DFT-PBEsol predicts that CaMgGa2Al (space group I-4m2) has an electron-phonon resistivity at 300 K of 12.1 μΩ·cm. In the lab, unstrained NbC (Fm-3m) shows a resistivity of 19 μΩ cm. DFT-PBEsol predicts that rock-salt columbium carbide (space group Fm3̄m) (+2% (110) biaxial strain, out-of-plane dimension fixed) has an electron-phonon resistivity at 300 K of 23.5 μΩ·cm. DFT-PBEsol predicts that Al₄IrCaSi₂ (space group P4/mmm) has an electron-phonon resistivity at 300 K of 29.3 μΩ·cm. DFT-r2SCAN gives Zr4N3 (space group Cmmm) (on the lattice of Ti4N3) an electron-phonon resistivity at 300 K of 16.9 μΩ·cm. DFT-r2SCAN gives IrRu (space group P6̄m2) an electron-phonon resistivity at 300 K of 8.7 μΩ·cm. DFT-PBEsol gives ZrTaTi₂N₄ (space group I4/mmm) an electron-phonon resistivity at 300 K of 22.7 μΩ·cm. DFT-PBEsol gives ZnNb₄C₂S (space group P6̄m2) an electron-phonon resistivity at 300 K of 40.6 μΩ·cm. DFT-r2SCAN gives TaMoZn4 (space group F-43m) (on the lattice of ZrMoZn4) an electron-phonon resistivity at 300 K of 41.8 μΩ·cm. DFT-PBEsol predicts that VW3CN3 (space group Pmm2) has an electron-phonon resistivity at 300 K of 17.0 μΩ·cm. DFT-PBEsol gives Ta₂TiB₄ (space group Immm) an electron-phonon resistivity at 300 K of 8.8 μΩ·cm. DFT-r2SCAN predicts that RhNb₂ (space group I4/mcm) has an electron-phonon resistivity at 300 K of 59.9 μΩ·cm. DFT-r2SCAN gives cubic Laves phase SrPd2 (space group Fd-3m) an electron-phonon resistivity at 300 K of 19.0 μΩ·cm.